crystal & symmetry & method & remark & result \\
\hline
trigonal Nb$_{2}$RePtB$_{5}$ & P-3m1 & r2SCAN & - & cell volume per atom 10.2 Å³ per atom \\
tetragonal BeSiB$_{2}$As$_{4}$ & I-4 & r²SCAN+rVV10 & - & calculated VBM–CBM gap 1.03 eV \\
orthorhombic Ba$_{3}$O$_{2}$Te(010) surface & Cmcm & r2SCAN & on (010), nearest to O & H$_{2}$ dissociated-state energy with the fragments next to each other (r2SCAN meta-GGA) -0.01 eV \\
LiFeAl4O8 & F-43m & r²SCAN+U & - & magnetization M 0.00 μB per atom \\
1T-hafnium ditelluride & P-3m1 & r²SCAN+rVV10 & - & energy barrier for interlayer sliding 3.06 meV Å⁻²; barrier height for layer gliding (at the higher-barrier gap where there are two) 3.06 meV Å⁻² \\
tetragonal CoPd$_{4}$B & I4/m & r2SCAN & - & cell volume per atom 13.4 Å³ per atom \\
alpha-bismuth oxide & P2$_{1}$/c & r2SCAN & - & self-trapping energy of the hole polaron 0.26 eV; ε$_{STH}$ − ε$_{VBM}$ 1.00 eV \\
rhombohedral Ti$_{2}$Mo$_{4}$CoAl(02-21) surface & R-3m & r2SCAN & - & electron work function 4.02 eV \\
hexagonal Au$_{2}$Al$_{3}$O$_{6}$(0001) surface & P-62m & r2SCAN & - & surface energy σ 0.92 J/m2 \\
hexagonal iridium diboride & P6$_{3}$/mmc & r2SCAN & - & cell volume per atom 9.5 Å³ per atom \\
orthorhombic Rb$_{2}$KVSe$_{3}$S & Pnma & r²SCAN+rVV10 & - & magnetization M 0.00 μB per atom \\
hexagonal NaTi$_{3}$Sb$_{5}$ & P6/mmm & r²SCAN+rVV10 & - & cell volume per atom 26.7 Å³ per atom \\